DFT results

aqueous cleavage of the Si-N bond of Si(NH2)2F-NHSiH3 (a cluster model of silicon nitride) by water (helped by acetic acid), associative pathway, 3 additional explicit waters, etchant concentration 1 mol/L / ωB97M-V/C-PCM//B3LYP-D4 (remark: this method missed its lab check; the change with temperature is unreliable; probably overstates the barrier, as another protonated group would leave first; ωB97M-V's Si-N barriers are far below those from measured etch rates) / log10 of the Eyring rate per bond in s⁻¹ (80 °C, 1 mol/L of etchant) 6.0
wet-etch step in which HF in water breaks the Al-Sb bond of the AlSb cluster model Al(OH)2(H2O)-SbH2, 3 additional explicit water molecules, 1 M etchant, pathway in which the metal first binds the incoming group / LC-ωPBE-D3(BJ)/SMD//B3LYP-D4 (remark: this method missed its lab check; the change with temperature is unreliable; the metal has fewer neighbors than in many solids, so may react far more easily than its film; the metal may hold too few waters; ωB97M-V's barriers on metals are below measured ones) / log10 of the Eyring rate per bond in s⁻¹ (80 °C, 1 mol/L of etchant) 7.5
Ge–Si bond cleavage in GeF3-SiH3 (a cluster model of SiGe) by F⁻ in aqueous solution, associative pathway, 3 additional explicit waters, etchant concentration 1 mol/L / DLPNO-CCSD(T)/CBS//B3LYP-D4 plus ωB97M-V/SMD solvation (remark: this method missed its lab check; the change with temperature is unreliable; ωB97M-V's barriers for Ge and SiGe are far above those from measured etch rates) / log10 of the Eyring rate per bond in s⁻¹ (80 °C, 1 mol/L of etchant) -14.5
the aqueous cleavage of the Si-Sn bond of SiH3-SnH3 (a cluster model of SiGeSn) by OH⁻, 3 further explicit waters, etchant at 1 mol/L, associative path / LC-ωPBE-D3(BJ)/SMD//B3LYP-D4 (remark: this method missed its lab check; the change with temperature is unreliable) / log10 of the Eyring rate per bond in s⁻¹ (80 °C, 1 mol/L of etchant) 2.7
wet-etch reaction in which aqueous OH⁻ breaks the Si-Si bond of silicon modeled as a SiH2(OH)-SiH(SiH3)2 cluster, extra explicit H2O: 3, etchant: 1 mol/L, pathway: direct, no adduct / ωB97M-V/C-PCM//B3LYP-D4 (remark: this method missed its lab check; the change with temperature is unreliable) / log10 of the Eyring rate per bond in s⁻¹ (80 °C, 1 mol/L of etchant) 2.5
the aqueous cleavage of the Si-C bond of Si(OH)F2-CH3 (a cluster model of a low-k organosilicate) by HF2⁻, 3 further explicit waters, etchant at 1 mol/L, associative path / ωB97M-V/C-PCM//B3LYP-D4 (remark: this method missed its lab check; the change with temperature is unreliable; B3LYP-D4 and ωB97M-V disagree, so the saddle may be misplaced) / log10 of the Eyring rate per bond in s⁻¹ (80 °C, 1 mol/L of etchant) -7.3
wet-etch step in which aqueous OH⁻ breaks the Ge-O bond of the GeO2 cluster model GeCl2(OH)-OGeH3, associative pathway, 3 additional explicit waters, etchant concentration 1 mol/L / LC-ωPBE-D3(BJ)/SMD//B3LYP-D4 (remark: this method missed its lab check; the change with temperature is unreliable) / log10 of the Eyring rate per bond in s⁻¹ (80 °C, 1 mol/L of etchant) 3.9
wet-etch step in which H2SO4 in water breaks the Si-O bond of the SiO2 cluster model Si(OH)2F-OSi(OH)3, explicit solvation by 3 extra waters, 1 molar etchant in preassociated form, associative channel / LC-ωPBE-D3(BJ)/SMD//B3LYP-D4 (remark: this method missed its lab check; the change with temperature is unreliable) / log10 of the Eyring rate per bond in s⁻¹ (80 °C, 1 mol/L of preassociated etchant) 0.2 / log10 of the Eyring rate per bond in s⁻¹ (160 °C, 1 mol/L of preassociated etchant) 0.4